Computed values

As4CoFe3 in #6 by r2SCAN (remark: the magnetic order is undecided) => magnetic moment 0.00 Bohr magnetons per atom
AsCaScSe in #160 by r2SCAN => magnetic moment 0.00 Bohr magnetons per atom
chalcopyrite GaInP2 by r2SCAN => magnetic moment 0.00 Bohr magnetons per atom
CuLi2Sb in #216 by r2SCAN => magnetic moment 0.00 Bohr magnetons per atom
Zr2WN2 in P4/nmm by r2SCAN => magnetic moment 0.00 Bohr magnetons per atom
O9P2SiV in #130 by r²SCAN+U (remark: the magnetic order is undecided) => magnetic moment 0.00 Bohr magnetons per atom
Na3O18Sb3Te2W in #143 by r²SCAN+rVV10 => magnetic moment 0.00 Bohr magnetons per atom
Ni2Ge3O8 in C2/m by r²SCAN+U => magnetic moment 0.00 Bohr magnetons per atom
BCa2Cd2NPd12 in #115 by r2SCAN => magnetic moment 0.00 Bohr magnetons per atom
Be2Si in #225 by PBEsol => magnetic moment 0.00 Bohr magnetons per atom
I8In4LaTl in #82 by r²SCAN+rVV10 => magnetic moment 0.00 Bohr magnetons per atom
As4BeCd in #7 by r²SCAN+rVV10 => magnetic moment 0.00 Bohr magnetons per atom
Mg3O2Sc9 in #164 by r2SCAN => magnetic moment 0.00 Bohr magnetons per atom
LiN2W in #194 by rev-vdW-DF2 => magnetic moment 0.00 Bohr magnetons per atom
K3Tc4O12 in P4/mmm by r²SCAN+rVV10 => magnetic moment 0.00 Bohr magnetons per atom
AlIn4LiS5Se3 in #160 by r²SCAN+rVV10 => magnetic moment 0.00 Bohr magnetons per atom
Al2NY6 in #225 by r2SCAN => magnetic moment 0.00 Bohr magnetons per atom
CaGe in #63 by r2SCAN => magnetic moment 0.00 Bohr magnetons per atom
Ca4ZnAl2Si3Te2 in R3m by HSE06 => magnetic moment 0.00 Bohr magnetons per atom
SrPt4P6 in C2/c by r2SCAN => magnetic moment 0.00 Bohr magnetons per atom
LuB12 (lutetium dodecaboride) in #225 by r2SCAN => magnetic moment 0.00 Bohr magnetons per atom
MgAl3 in P4/mmm by r2SCAN => magnetic moment 0.00 Bohr magnetons per atom
Se7Zn6 in #15 by r²SCAN+rVV10 => magnetic moment 0.00 Bohr magnetons per atom
Al3BO6 in #62 by r2SCAN => magnetic moment 0.00 Bohr magnetons per atom